First-principles data

amorphous In-Ga-Zn-O (In:Ga:Zn = 1:1:4), O atom (neighbours Zn at 2.00 Å (which has 4 O), Zn at 2.00 Å (4 O), Zn at 2.06 Å (4 O), In at 2.25 Å (5 O); 2.62 Å from the defect) at interstitial H (charge 0; as H on metal; nearest metals Zn at 1.8 Å, Zn at 1.9 Å, Zn at 2.9 Å, Zn at 2.9 Å and Ga at 3.2 Å); r²SCAN (remark: a learned potential made the glass; this form is never the stable one in HSE06); s-like net spin within the atom's PAW radius 0.003 electrons; on-site p spin magnetisation within the PAW radius 0.050 electrons
amorphous In-Ga-Zn-O (In:Ga:Zn = 1:1:2), Zn atom (neighbours O at 1.97, 1.98, 2.01 and 2.01 Å; nearest metal Zn at 2.87 Å; 5.08 Å from the defect) at an O vacancy (charge +1; the missing O was bonded to 2 Ga and 1 Zn; nearest metals Ga at 1.9 Å, Zn at 2.6 Å, Ga at 2.9 Å, Zn at 3.1 Å and Zn at 3.2 Å); HSE06 on r2SCAN geometries (remark: a learned potential made the glass; this form is never the stable one in HSE06); s-like net spin within the atom's PAW radius 0.004 electrons; on-site p spin magnetisation within the PAW radius 0.003 electrons; spin-up minus spin-down d occupation in the atom's PAW sphere 0.001 electrons
amorphous Ga-Zn oxide (Ga:Zn = 1:2), Zn atom (neighbours O at 1.93, 1.95, 1.98 and 2.16 Å; H at 1.85 Å; nearest metal Zn at 2.77 Å; 1.85 Å from the defect) at interstitial H (charge 0; as H on metal; nearest metals Zn at 1.9 Å, Zn at 1.9 Å, Zn at 2.8 Å, Ga at 2.9 Å and Ga at 3.4 Å); LAK on r2SCAN geometries (remark: a learned potential made the glass; the structure isn't a minimum in HSE06; this form is never the stable one in HSE06); s-like net spin within the atom's PAW radius -0.011 electrons; on-site p spin magnetisation within the PAW radius 0.002 electrons; spin-up minus spin-down d occupation in the atom's PAW sphere 0.059 electrons
reduced-density amorphous InGaZnO4 (ρ = 5.24 g cm⁻³), H atom (neighbours Ga at 1.65 Å (which has 3 O), Zn at 1.94 Å (3 O); nearest O at 2.58 and 2.74 Å) at an O vacancy holding one H (charge 0; as H on metal; the missing O was bonded to 1 In, 1 Ga and 1 Zn; nearest metals Ga at 1.9 Å, Zn at 2.3 Å, In at 2.3 Å, Zn at 2.7 Å and In at 3.2 Å); r²SCAN (remark: a learned potential made the glass; it may ionize in a larger cell; this form is never the stable one in HSE06); s-like net spin within the atom's PAW radius 0.010 electrons
amorphous In-Ga-Zn oxide (In:Ga:Zn = 1:4:1), O atom (neighbours In at 2.01 Å (which has 5 O), In at 2.05 Å (5 O), In at 2.25 Å (5 O); 2.59 Å from the defect) at an O vacancy (charge +1; the missing O was bonded to 3 In and 1 Ga; nearest metals Ga at 1.9 Å, In at 2.3 Å, In at 2.6 Å, In at 2.6 Å and Ga at 3.2 Å); LAK on r2SCAN geometries (remark: a learned potential made the glass; this form is never the stable one in HSE06); s-like net spin within the atom's PAW radius 0.005 electrons; on-site p spin magnetisation within the PAW radius 0.060 electrons
amorphous In-Ga-Zn-O (In:Ga:Zn = 1:3:2), Ga atom (neighbours O at 1.81, 1.84 and 1.88 Å; nearest metal Zn at 2.93 Å; 1.62 Å from the defect) with the most spin in its sphere at an O vacancy (charge +1; the missing O was bonded to 1 In, 1 Ga and 2 Zn; nearest metals Ga at 1.6 Å, Zn at 1.8 Å, In at 2.6 Å, Zn at 2.8 Å and Ga at 3.4 Å); LAK on r2SCAN geometries (remark: a learned potential made the glass; this form is never the stable one in HSE06); s-like net spin within the atom's PAW radius 0.110 electrons; on-site p spin magnetisation within the PAW radius 0.112 electrons; spin-up minus spin-down d occupation in the atom's PAW sphere 0.003 electrons
amorphous In-Ga-Zn-O (In:Ga:Zn = 2:1:1), In atom (neighbours O at 2.07, 2.08, 2.11, 2.16 and 2.24 Å; nearest metal Zn at 3.12 Å; 3.38 Å from the defect) at interstitial H (charge 0; as H on metal; nearest metals In at 1.9 Å, Ga at 2.5 Å, In at 3.0 Å, Zn at 3.2 Å and In at 3.3 Å); LAK on r2SCAN geometries (remark: a learned potential made the glass; the structure isn't a minimum in HSE06; this form is never the stable one in HSE06); s-like net spin within the atom's PAW radius -0.002 electrons; on-site p spin magnetisation within the PAW radius -0.002 electrons; spin-up minus spin-down d occupation in the atom's PAW sphere 0.001 electrons
indium zinc oxide (amorphous, 1 In per 5 Zn), Zn atom (neighbours O at 1.90 and 1.93 Å; nearest metal Zn at 2.69 Å; 2.02 Å from the defect) at an O vacancy (charge +1; the missing O was bonded to 1 In and 4 Zn; nearest metals Zn at 2.0 Å, Zn at 2.0 Å, Zn at 2.0 Å, In at 2.5 Å and Zn at 2.7 Å); HSE06 on r2SCAN geometries (remark: a learned potential made the glass; it may ionize in a larger cell; this form is never the stable one in HSE06); s-like net spin within the atom's PAW radius 0.031 electrons; on-site p spin magnetisation within the PAW radius 0.029 electrons; spin-up minus spin-down d occupation in the atom's PAW sphere 0.010 electrons
gallium zinc oxide (amorphous, 5 Ga per 1 Zn), O atom (neighbours Ga at 1.89 Å (which has 5 O), Ga at 1.91 Å (3 O), Ga at 2.03 Å (5 O), Zn at 2.38 Å (5 O); 2.5 Å from the defect) at an O vacancy holding two H (charge +1; as H2; the missing O was bonded to 3 Ga; nearest metals Ga at 1.7 Å, Ga at 2.6 Å, Ga at 2.8 Å, Ga at 2.9 Å and Ga at 3.4 Å); LAK on r2SCAN geometries (remark: a learned potential made the glass; this form is never the stable one in HSE06); s-like net spin within the atom's PAW radius 0.007 electrons; on-site p spin magnetisation within the PAW radius 0.052 electrons
indium gallium oxide (amorphous, 1 In per 2 Ga), In atom (neighbours O at 2.10, 2.16, 2.18, 2.21, 2.23 and 2.45 Å; nearest metal Ga at 3.18 Å; 4.3 Å from the defect) at an O vacancy (charge +1; the missing O was bonded to 1 In and 2 Ga; nearest metals Ga at 1.8 Å, Ga at 2.0 Å, In at 2.3 Å, In at 3.3 Å and Ga at 3.5 Å); LAK on r2SCAN geometries (remark: a learned potential made the glass; it may ionize in a larger cell; this form is never the stable one in HSE06); s-like net spin within the atom's PAW radius 0.004 electrons; on-site p spin magnetisation within the PAW radius 0.002 electrons; spin-up minus spin-down d occupation in the atom's PAW sphere 0.001 electrons
amorphous In-Ga-Zn oxide (In:Ga:Zn = 1:2:1), Ga atom (neighbours O at 1.82, 1.87, 1.90 and 1.93 Å; nearest metal Zn at 3.20 Å; 2.46 Å from the defect) at interstitial H (charge 0; as H on metal; nearest metals Zn at 1.8 Å, Ga at 2.5 Å, Ga at 2.9 Å, Ga at 3.0 Å and Ga at 3.1 Å); r²SCAN (remark: a learned potential made the glass; this form is never the stable one in HSE06); s-like net spin within the atom's PAW radius -0.003 electrons; on-site p spin magnetisation within the PAW radius -0.004 electrons; spin-up minus spin-down d occupation in the atom's PAW sphere 0.000 electrons
amorphous In-Ga-Zn-O (In:Ga:Zn = 3:1:2), O atom (neighbours Zn at 2.08 Å (which has 4 O), In at 2.17 Å (5 O), In at 2.25 Å (6 O), In at 2.27 Å (6 O); 2.4 Å from the defect) at interstitial H (charge 0; as H on metal; nearest metals In at 2.4 Å, Zn at 2.7 Å, Zn at 2.8 Å, Zn at 3.0 Å and In at 3.1 Å); LAK on r2SCAN geometries (remark: a learned potential made the glass; the structure isn't a minimum in HSE06; this form is never the stable one in HSE06); s-like net spin within the atom's PAW radius 0.004 electrons; on-site p spin magnetisation within the PAW radius 0.071 electrons
amorphous In-Ga-Zn-O (In:Ga:Zn = 2:3:1), In atom (neighbours O at 2.06, 2.10, 2.20, 2.20, 2.45 and 2.48 Å; nearest metal Ga at 3.01 Å; 5.13 Å from the defect) at an O vacancy (charge +1; the missing O was bonded to 1 In and 2 Ga; nearest metals Ga at 1.8 Å, In at 2.3 Å, Ga at 2.6 Å, Ga at 3.4 Å and Ga at 3.8 Å); LAK on r2SCAN geometries (remark: a learned potential made the glass; this form is never the stable one in HSE06); s-like net spin within the atom's PAW radius 0.002 electrons; on-site p spin magnetisation within the PAW radius 0.001 electrons; spin-up minus spin-down d occupation in the atom's PAW sphere 0.001 electrons
gallium zinc oxide (amorphous, 2 Ga per 1 Zn), Ga atom (neighbours O at 1.82, 1.85, 1.89 and 1.96 Å; nearest metal Zn at 2.87 Å; 1.78 Å from the defect) at an O vacancy (charge +1; the missing O was bonded to 3 Ga; nearest metals Ga at 1.6 Å, Ga at 1.8 Å, Ga at 1.9 Å, Ga at 3.3 Å and Zn at 3.5 Å); r²SCAN (remark: a learned potential made the glass; it may ionize in a larger cell; this form is never the stable one in HSE06); s-like net spin within the atom's PAW radius 0.008 electrons; on-site p spin magnetisation within the PAW radius 0.001 electrons; spin-up minus spin-down d occupation in the atom's PAW sphere 0.001 electrons
amorphous In-Ga-Zn oxide (In:Ga:Zn = 4:2:3), In atom (neighbours O at 2.08, 2.13, 2.15, 2.24 and 2.26 Å; nearest metal Zn at 3.05 Å; 5.62 Å from the defect) at an O vacancy (charge +1; the missing O was bonded to 2 In and 2 Zn; nearest metals In at 2.0 Å, Zn at 2.2 Å, Zn at 2.6 Å, In at 3.2 Å and In at 3.5 Å); r²SCAN (remark: a learned potential made the glass; it may ionize in a larger cell; this form is never the stable one in HSE06); s-like net spin within the atom's PAW radius 0.012 electrons; on-site p spin magnetisation within the PAW radius 0.006 electrons; spin-up minus spin-down d occupation in the atom's PAW sphere 0.003 electrons
gallium zinc oxide (amorphous, 1 Ga per 1 Zn), Zn atom (neighbours O at 1.93, 2.00 and 2.02 Å; H at 1.96 Å; nearest metal Ga at 2.92 Å; 1.96 Å from the defect) at an O vacancy holding one H (charge 0; as H on metal; the missing O was bonded to 2 Ga and 1 Zn; nearest metals Ga at 1.8 Å, Zn at 2.0 Å, Ga at 2.9 Å, Zn at 3.0 Å and Zn at 3.1 Å); HSE06 on r2SCAN geometries (remark: a learned potential made the glass; this form is never the stable one in HSE06); s-like net spin within the atom's PAW radius 0.020 electrons; on-site p spin magnetisation within the PAW radius 0.018 electrons; spin-up minus spin-down d occupation in the atom's PAW sphere 0.018 electrons
indium gallium oxide (amorphous, 1 In per 5 Ga), Ga atom (neighbours O at 1.90, 1.90, 1.97, 1.99 and 2.02 Å; nearest metal Ga at 2.88 Å; 5.86 Å from the defect) at an O vacancy holding one H (charge 0; as H on metal; the missing O was bonded to 3 Ga; nearest metals Ga at 1.7 Å, Ga at 1.9 Å, Ga at 2.2 Å, In at 3.1 Å and Ga at 3.4 Å); r²SCAN (remark: a learned potential made the glass; this form is never the stable one in HSE06); s-like net spin within the atom's PAW radius 0.009 electrons; on-site p spin magnetisation within the PAW radius 0.007 electrons; spin-up minus spin-down d occupation in the atom's PAW sphere 0.001 electrons
amorphous In-Zn oxide (In:Zn = 1:3), O atom (neighbours Zn at 2.03 Å (which has 4 O), In at 2.11 Å (5 O), Zn at 2.12 Å (4 O), Zn at 2.18 Å (5 O); 2.48 Å from the defect) at interstitial H (charge 0; as H on metal; nearest metals Zn at 1.9 Å, Zn at 2.2 Å, Zn at 2.7 Å, Zn at 2.7 Å and Zn at 2.9 Å); LAK on r2SCAN geometries (remark: a learned potential made the glass; this form is never the stable one in HSE06); s-like net spin within the atom's PAW radius 0.003 electrons; on-site p spin magnetisation within the PAW radius 0.064 electrons
amorphous In-Ga-Zn oxide (In:Ga:Zn = 2:1:2), O atom (neighbours Ga at 1.86 Å (which has 3 O), Zn at 2.12 Å (5 O), In at 2.20 Å (5 O), In at 2.20 Å (6 O); 2.69 Å from the defect) at an O vacancy (charge +1; the missing O was bonded to 2 Ga and 1 Zn; nearest metals Ga at 1.6 Å, Ga at 1.9 Å, Zn at 2.1 Å, Zn at 3.0 Å and In at 3.2 Å); HSE06 on r2SCAN geometries (remark: a learned potential made the glass; this form is never the stable one in HSE06); s-like net spin within the atom's PAW radius 0.005 electrons; on-site p spin magnetisation within the PAW radius 0.041 electrons
indium gallium oxide (amorphous, 2 In per 1 Ga), O atom (neighbours Ga at 1.89 Å (which has 4 O), In at 2.16 Å (5 O), In at 2.31 Å (6 O), In at 2.35 Å (6 O); 2.71 Å from the defect) at an O vacancy (charge +1; the missing O was bonded to 1 In and 2 Ga; nearest metals Ga at 2.0 Å, In at 2.1 Å, Ga at 2.6 Å, Ga at 2.9 Å and In at 3.6 Å); HSE06 on r2SCAN geometries (remark: a learned potential made the glass; the structure isn't a minimum in HSE06; it may ionize in a larger cell; this form is never the stable one in HSE06); s-like net spin within the atom's PAW radius 0.006 electrons; on-site p spin magnetisation within the PAW radius 0.026 electrons
amorphous In-Ga-Zn-O (In:Ga:Zn = 2:1:3), Ga atom (neighbours O at 1.81, 1.86, 2.09 and 2.10 Å; nearest metal Zn at 2.92 Å; 1.85 Å from the defect) with the most spin in its sphere at an O vacancy (charge +1; the missing O was bonded to 2 In, 1 Ga and 1 Zn; nearest metals Ga at 1.8 Å, In at 2.3 Å, In at 2.4 Å, Zn at 2.5 Å and Ga at 3.2 Å); r²SCAN (remark: a learned potential made the glass; it may ionize in a larger cell; this form is never the stable one in HSE06); s-like net spin within the atom's PAW radius 0.052 electrons; on-site p spin magnetisation within the PAW radius 0.050 electrons; spin-up minus spin-down d occupation in the atom's PAW sphere 0.010 electrons
amorphous In-Ga-Zn-O (In:Ga:Zn = 3:1:1), In atom (neighbours O at 2.06, 2.09, 2.14, 2.21 and 2.35 Å; nearest metal Ga at 2.92 Å; 2.71 Å from the defect) at an O vacancy (charge +1; the missing O was bonded to 3 In and 1 Zn; nearest metals In at 2.1 Å, In at 2.3 Å, Zn at 2.6 Å, In at 2.7 Å and Zn at 2.9 Å); HSE06 on r2SCAN geometries (remark: a learned potential made the glass; it may ionize in a larger cell; this form is never the stable one in HSE06); s-like net spin within the atom's PAW radius 0.009 electrons; on-site p spin magnetisation within the PAW radius 0.002 electrons; spin-up minus spin-down d occupation in the atom's PAW sphere 0.001 electrons
Ga2O3 (amorphous), O atom (neighbours Ga at 1.88 Å (which has 5 O), Ga at 1.91 Å (3 O), Ga at 2.02 Å (5 O); 2.14 Å from the defect) at an O vacancy (charge +1; the missing O was bonded to 3 Ga; nearest metals Ga at 1.7 Å, Ga at 2.1 Å, Ga at 2.4 Å, Ga at 2.6 Å and Ga at 3.3 Å); LAK on r2SCAN geometries (remark: a learned potential made the glass; this form is never the stable one in HSE06); s-like net spin within the atom's PAW radius 0.006 electrons; on-site p spin magnetisation within the PAW radius 0.068 electrons